First-principles data

GGA-PBEsol run on half-Heusler MgPdSb, (110) surface, 19.9 Å thick film finished: E_surf = 1.00 J m⁻²
LDA run on BaCaTe4 in P4/nbm (remark: doubtful: it includes the strain energy of another functional's geometry) finished: heat of formation = -1.17 eV/atom
GGA-PBEsol run on Mg3PdAl3Sn2 in P-62m finished: D(E) averaged from about 0.4 eV below to about 0.4 eV above E_F = 0.282 states/eV per atom, Γ-point frequency of the computational cell's topmost phonon branch = 304.2 cm⁻¹
r2SCAN+SOC run on In3Se4 in P-43m, P substituting for Se, 1 in 16 (remark: doubtful: it includes the strain energy of another functional's geometry) finished: substitution energy = 0.16 eV
GGA-PBEsol run on AuSn4Sb3 in Pmn2_1, neutral Au antisite on the Sn site (Au(Sn)) (site 1 of 3), pure-element reservoirs, 32-atom supercell finished: formation enthalpy = 0.30 eV
SevenNet-l3i5 (machine-learned potential) run on UPb2TeO8 in P2_1/c, neutral O vacancy (V(O)) (site 4 of 4), pure-element reservoirs, 24-atom supercell finished: formation enthalpy = 1.39 eV
r²SCAN run on Cs2IrPdO6 in P-3m1, neutral O vacancy (V(O)), 30-atom simulation cell (remark: not the ground state) finished: average nearest-neighbor outward relaxation at the defect site = -0.012 Å, largest displacement of a host atom = 0.469 Å
r²SCAN run on VO2 in I4/m, (100) surface, 5.0 Å film finished: net magnetization = 0.33 μB/atom
PBEsol+DMFT run on Ba2VS4 in I4/mmm, Fe substitutional on vanadium (Fe(V)), substitution level 1/5 finished: largest screened d-shell local moment in the paramagnetic phase = 2.900 Bohr magnetons, maximum equal-time d-shell moment = 3.062 Bohr magnetons
GGA-PBEsol run on TiPtAl5 in P4/mmm, neutral Al vacancy (V(Al)) (11-fold site), 28-atom simulation cell finished: D(E) averaged from about 0.4 eV below to about 0.4 eV above E_F = 0.466 states/eV per atom
r2SCAN+SOC run on Ag3Te2 in P-42_1m, (001) surface, 5.1 Å thick film finished: D(E) averaged from about 0.2 eV below to about 0.2 eV above E_F = 0.943 states/eV per atom
MS-PBEl run on Sc3PtGa5 in P-62m, neutral Pt antisite on the Sc site (Pt(Sc)), pure-element reservoirs, 27-atom supercell (remark: doubtful: it includes the strain energy of another functional's geometry) finished: formation enthalpy = 2.05 eV
GGA-PBEsol run on V2Al3 in C2/m finished: heat of formation = -0.23 eV/atom
r2SCAN+D3(BJ) run on Sb6S4Te5 in Cm, two-dimensional structure, 1 layer thick (remark: doubtful) finished: CBM depth below vacuum = 4.30 eV
HSE06 run on D019 WIr3 in P63/mmc, (10-10) surface, 19.0 Å film finished: E_vac − E_F = 5.12 eV
rev-vdW-DF2 run on Rh3PtTe8 in C2/m, neutral interstitial B (B(i)), pure-element reservoirs, 36-atom supercell (remark: doubtful: it includes the strain energy of another functional's geometry) finished: formation enthalpy = 1.71 eV
BEEF-vdW run on Sc2TaNbO8 in P2 (remark: doubtful: it includes the strain energy of another functional's geometry) finished: mixing enthalpy with respect to Pnc2 ScTaO4 and Pnc2 ScNbO4 = 1.141 meV per atom
GGA-PBEsol run on Mg6PtGa2 in P-62m, (10-10) surface, 13.4 Å film finished: E_vac − E_F = 3.86 eV
HSE06 run on BaMn2Ge2 in I4/mmm, (100) surface, 6.0 Å thick film (remark: doubtful) finished: E_vac − E_F = 3.16 eV
SOGGA run on Pd3In2Sb in Cmcm, (110) surface, 12.2 Å film (remark: doubtful: it includes the strain energy of another functional's geometry) finished: E_surf = 1.10 J m⁻²
SCAN+rVV10 run on Y3PdCu2 in P4/mmm, (110) surface, 9.7 Å thick film finished: D(E) averaged from about 0.2 eV below to about 0.2 eV above E_F = 0.807 states/eV per atom
HSE06 run on Rb4In2S5 in P-1, Tl substitutional on In (Tl(In)) (site 2 of 2), substitution level 1/8 (remark: doubtful: it includes the strain energy of another functional's geometry) finished: substitution energy = 1.42 eV
r2SCAN+D3(BJ)-ATM run on BaCaC2O6 in P21/m, (010) surface, 5.2 Å film (remark: doubtful: it includes the strain energy of another functional's geometry) finished: E_surf = 0.90 J m⁻²
HSE06 run on ReO2F3 in P21/c, N substituting for O (site 2 of 2), 1 in 16 (remark: doubtful: it includes the strain energy of another functional's geometry) finished: substitution energy = 4.49 eV